Task: estimate the HSE result for Li2MoN2 (space group #164).
Answer: density 5.26 g/cm³

Task: estimate the GGA-PBE result for BaLi2Se4Sn (space group #121).
Answer: density 4.39 g/cm³, energy above competing phases -29 meV/atom and cohesive energy 3.53 eV/atom